Si at the Ir(111)/TiN(001) coincidence interface, areal solute density 1/1.02 nm⁻², commensurate 16:11 surface cells, θ = 4.3°, ε(TiN) = 3.6%, 0.3%; RPBE (remark: the same calculation in r2SCAN missed its lab check; an idealized interface, with no sites tried inside the TiN); change in ideal work of separation per segregant atom, Rice-Wang thermodynamic model, segregant on the Ir fracture surface (negative if embrittling): -0.30 eV
wurtzite GaN, Be–Cd complex (Be_Ga–Cd_Ga), most stable geometry for each charge state; hybrid DFT (HSE06) (remark: the pair may not be bound; not checked against measurements); CTL (-1/-2) referenced to the valence band edge, cell volume changed hydrostatically by -1.5%: 1.246 eV; CTL (-1/-2) referenced to the valence band edge, cell volume changed hydrostatically by +1.5%: 1.219 eV; ε(-1/-2) − E_VBM at -2% biaxial (001) strain: 1.246 eV; ε(-1/-2) − E_VBM at +2% biaxial (001) strain: 1.093 eV; ε(-1/-2) − E_VBM for the lowest-energy orientation under [100] uniaxial stress at -1% strain: 1.205 eV; ε(-1/-2) − E_VBM for the lowest-energy orientation under [100] uniaxial stress at +1% strain: 1.210 eV
monoclinic HfO₂, C–Ca complex (C_O–Ca_Hf), charge +2, on the O site with 3 Hf at 2.04 to 2.14 Å, atom: O with 1 C at 1.30 Å, 1 Ca at 2.35 Å and 2 Hf at 2.40 to 2.72 Å, 1.3 Å from the defect; DFT (r2SCAN); ground-state Bader charge of O: -1.30 e; shift in the QTAIM atomic charge of O from its value in the defect-free crystal: -0.01 e
S_O substitutional defect near the interface of amorphous HfO₂ on 1L WS₂, 3.0 Å from interface 1 in a-HfO₂, coordinated by 3 Hf; HSE06+D3(BJ) (remark: one site in one model); integrated spin density in charge state +2: 0.00 Bohr magnetons; length of the shortest bond formed by the S atom, with O, charge state +2: 1.627 Å; partial charge of the sulfur atom from intrinsic atomic orbitals, charge state +2: 0.19 e
quartz (SiO₂) [No. 154], Ga–Mg complex (Ga_Si–Mg_Si), most stable geometry for each charge state; DD-r2SCAN (remark: the pair may not be bound; depends on the cell's size; its two charges lie on unlike sites or axes; not checked against measurements); pressure dependence of the (-1/-2) level above E_V, d(E_T − E_V)/dP: -38 meV/GPa; d[E_C − ε(-1/-2)]/dP: 167 meV/GPa
a-GaZnO (Ga:Zn = 2:1), O atom (bonded to 2 Ga and 1 Zn; 3.81 Å from the defect) at interstitial H (charge -1; as a hydroxyl; nearest metals Ga at 2.3 Å, Zn at 2.5 Å, Ga at 2.7 Å, Zn at 2.8 Å and Ga at 2.9 Å); DFT (r2SCAN) (remark: not checked against measurements; a learned potential made the glass; metals trap two of the electrons; without the cell's charged background, about 0.2 eV higher per unit of positive charge; with the core hole its sign may differ); initial-state O 1s core-level shift (CLS) from the mean O binding energy in the defect-free film: -0.08 eV; O 1s BE shift (initial state only, same atom, defective minus pristine): 0.19 eV
amorphous In2O3, metal with a share of the trapped electrons at an O vacancy holding one H (charge -1; with two electrons trapped on metals); DFT (r2SCAN) (remark: such values missed their lab check, which had only other elements; a learned potential made the glass; most sites may ionize in a larger cell; some sites aren't minima in HSE06; some sites include a lasting rearrangement of the glass; most sites are probably less stable than at charge +1); site-averaged magnitude of C_Q for ¹¹⁵In coordinated to 5 O (5 sites): 172 MHz
amorphous phase of In-Ga-Zn-O with 1:4:1 cation stoichiometry, O atom (bonded to 1 In, 1 Ga and 1 Zn; 3.06 Å from the defect) at an O vacancy (charge 0; the missing O was bonded to 1 In, 1 Ga and 1 Zn; nearest metals Ga at 1.5 Å, In at 1.8 Å, Zn at 2.5 Å, Ga at 3.3 Å and Ga at 3.5 Å); LAK on r2SCAN geometries (remark: such values missed their lab check; a learned potential made the glass); NQCC C_Q for ¹⁷O: 4.97 MHz
amorphous In-Ga-Zn oxide (In:Ga:Zn = 3:1:2), O atom (bonded to 3 In and 1 Zn; 3.32 Å from the defect) at interstitial H (charge -1; as H on metal; nearest metals Zn at 1.6 Å, Zn at 1.8 Å, Zn at 3.0 Å, Zn at 3.6 Å and Ga at 3.7 Å); HSE06 on r2SCAN geometries (remark: such values missed their lab check; a learned potential made the glass; usually not the lowest form at this charge; includes a lasting rearrangement of the glass); NQCC C_Q for ¹⁷O: 2.57 MHz
m-ZrO₂, substitutional C on the O site (C_O), threefold-coordinated O site, -2 charge state; DFT (PBEsol); minimum carbon–zirconium separation r_min: 2.03 Å; spring constant for stretching between carbon and the closest zirconium atom: 13.2 eV/Å²; C–Zr distance to the 2nd nearest Zr atom: 2.05 Å; C–Zr stretching force constant for the 2nd nearest Zr atom: 11.5 eV/Å²; 3rd shortest C–Zr interatomic distance: 2.12 Å; spring constant for stretching between carbon and the 3rd closest zirconium atom: 7.6 eV/Å²
a-GaZnO (Ga:Zn = 1:1), O atom (bonded to 1 Ga and 3 Zn; 3.86 Å from the defect) at an O vacancy holding two H (charge +2; as one H on metal and a hydroxyl; the missing O was bonded to 2 Ga and 1 Zn; nearest metals Ga at 1.8 Å, Zn at 2.2 Å, Ga at 2.9 Å, Zn at 3.1 Å and Ga at 3.2 Å); HSE06 on r2SCAN geometries (remark: such values missed their lab check; a learned potential made the glass); NQCC C_Q for ¹⁷O: -2.67 MHz
a-InGaO (In:Ga = 1:5), H atom (neighbours Ga at 1.66 Å (which has 4 O), Ga at 1.99 Å (4 O); nearest O at 2.37 and 2.43 Å) at an O vacancy holding one H (charge 0; as H on metal; the missing O was bonded to 4 Ga; nearest metals Ga at 1.9 Å, Ga at 2.1 Å, Ga at 2.5 Å, Ga at 2.5 Å and Ga at 2.6 Å); DFT (r2SCAN) (remark: not checked against measurements; a learned potential made the glass; it may ionize in a larger cell; this form is never the stable one in HSE06); ¹H isotropic hyperfine coupling constant: 100 MHz; smallest-magnitude principal value of the ¹H hyperfine tensor: 97.0 MHz; ¹H hyperfine coupling tensor principal component (intermediate in magnitude): 98.0 MHz; principal value of A(¹H) with the largest magnitude: 106 MHz